Simulation summary

face-centered cubic nickel, (111) face, 17.8 Å film by LDA -> density of states N(E) averaged over approximately EF ± 0.2 eV 1.731 states/eV per atom, near-EF spin polarization -78.14 %, highest spin magnetic moment among all atomic sites 0.610 Bohr magnetons
Hf2NiCu (space group Amm2), (010) face, 4.8 Å film by optB88-vdW -> density of states N(E) averaged over approximately EF ± 0.2 eV 0.901 states/eV per atom
Fe2Co2Ni (space group C2/m), (001) face, 10.9 Å film by vdW-DF-C09 -> density of states N(E) averaged over approximately EF ± 0.2 eV 1.136 states/eV per atom, near-EF spin polarization -67.37 %, highest spin magnetic moment among all atomic sites 3.018 Bohr magnetons
WCu (space group P4/mmm), (110) face, 14.9 Å film by PBEsol -> density of states N(E) averaged over approximately EF ± 0.2 eV 0.818 states/eV per atom
AgInSn (space group Amm2), (010) face, 5.2 Å film by PBEsol -> density of states N(E) averaged over approximately EF ± 0.2 eV 0.502 states/eV per atom
AgAl5 (space group P2/m), (001) face, 20.8 Å film by PBE+D3(BJ) (remark: doubtful) -> density of states N(E) averaged over approximately EF ± 0.2 eV 0.352 states/eV per atom
ordered Hf0.25Zr0.75N (space group P-6m2), (11-20) face, 7.9 Å film by PBEsol -> density of states N(E) averaged over approximately EF ± 0.2 eV 0.584 states/eV per atom
CaPd2As2, (100) thin film, about 9 Å thick (on the ordered crystal's own axes) by LDA (remark: doubtful) -> density of states N(E) averaged over approximately EF ± 0.2 eV 0.435 states/eV per atom
CoNiGeSi (space group P2_1), (100) face, 13.5 Å film by PW91 -> density of states N(E) averaged over approximately EF ± 0.2 eV 0.526 states/eV per atom
AlB2-type lutetium diboride, (11-20) face, 11.3 Å film by r2SCAN (remark: doubtful) -> density of states N(E) averaged over approximately EF ± 0.2 eV 0.311 states/eV per atom
zinc silicon diphosphide (space group P3m1), (11-20) face, 5.6 Å film by PBE+D3(BJ) (remark: doubtful) -> density of states N(E) averaged over approximately EF ± 0.2 eV 0.309 states/eV per atom
HfNbSe4 (space group P2/m), sheet, 2 layers by optB86b-vdW -> density of states N(E) averaged over approximately EF ± 0.2 eV 0.435 states/eV per atom
C49 hafnium disilicide, (001) face, 3.6 Å film by PBE -> density of states N(E) averaged over approximately EF ± 0.2 eV 0.574 states/eV per atom
TaC, (11-20) film, about 8 Å thick by AM05 (remark: doubtful) -> density of states N(E) averaged over approximately EF ± 0.2 eV 0.332 states/eV per atom
Ti3CN2 (space group P-3m1), (10-10) face, 7.9 Å film by PBE -> density of states N(E) averaged over approximately EF ± 0.2 eV 0.414 states/eV per atom
Cd2NF (space group R-3m), (11-20) face, 3.5 Å film by PBEsol -> density of states N(E) averaged over approximately EF ± 0.2 eV 0.346 states/eV per atom